Task: estimate the r2SCAN+rVV10 result for the etch step (*N)2(*NH)Si(NH2) + HF(g) + NH3(g) → (*N)2(*NH)SiF + NH3(g) + NH3(g) (HF replacing NH2, with NH3 as the proton's relay) on amorphous Si3N4 substrate covered with NH2 at 4.3 per nm² and NH at 4.3 per nm² (at the Si that starts bonded to N at 1.71, N at 1.71, N at 1.81 and N at 1.85 Å, whose 1.71 Å bond breaks, 1.16 nm² cell) (remark: a proton is already shared or passed in the adsorbed state; one patch of a glass that a learned potential made; one site of one small amorphous model; the surface is metastable, as it has a lower form).
Answer: ZPE correction to Ea (adsorbed state → TS) 0.05 eV and zero-point contribution to the pre-reaction co-adsorption energy of the two molecules 0.17 eV

Task: estimate the r2SCAN+rVV10 result for the reaction Ta-O-H* + SiCl4 → Ta-O-SiCl3* + HCl (next cycle's ligand exchange; following O-H* + TaCl5 → O-TaCl4* + HCl and then O-TaCl4* + H2O → O-TaCl3(OH)* + HCl and then O-TaCl3(OH)* + H2O → O-TaCl2(OH)2* + HCl and then O-TaCl2(OH)2* + H2O → O-TaCl(OH)3* + HCl and then O-TaCl(OH)3* + H2O → O-Ta(OH)4* + HCl; the grafted Ta is bonded to one O and one OH of the surface) on hydroxylated α-cristobalite SiO2(101) (single silanols, 4.9 OH/nm²) (1.63 nm² cell).
Answer: ΔZPE (adsorbed reactants → transition state) -0.01 eV, zero-point vibrational energy (ZPVE) correction to the transition state energy with respect to the isolated reactants 0.01 eV, ZPE contribution to the adsorption energy of the intact reactant 0.02 eV and zero-point vibrational energy (ZPVE) correction to the energy of reaction, from separated reactants to separated products -0.11 eV

Task: estimate the r2SCAN+rVV10 result for the etch step (*Ge)2GeBr2 + H2O(g) → (*Ge)GeBr2(OH) + *GeH (H2O breaking the Ge-Ge back bond; once the site has reacted with 1 Br2) on (100) germanium with a 2×1 dimer reconstruction and every dimer atom singly Br-terminated (1.28 nm² cell) (remark: includes the strain of a crowded layer; one ligand starts as a bridge to another atom; other bonds change too; the saddle covers only a later part of the step).
Answer: ZPE correction to Ea (adsorbed state → TS) -0.14 eV and zero-point correction to the barrier measured from the separated reactants -0.07 eV

Q: What does r2SCAN+rVV10 give for the reaction Al(CH3)3(g) → Al(CH3)2* + CH3* (dissociative adsorption; Al(CH3)2 goes to the N atom and CH3 to the Ga atom) at two top atoms that face each other across a trough (bare Ga and bare N) on clean GaN(10-10) (1.32 nm² cell)?
A: The zero-point vibrational energy (ZPVE) correction to the barrier height, measured from the adsorbed state is 0.02 eV, the difference in zero-point energy between the transition state and the separated reactants is 0.01 eV, the change in zero-point energy on adsorption, before reaction is -0.01 eV and the zero-point vibrational energy (ZPVE) correction to the reaction energy of the product relative to the separated reactants is 0.03 eV.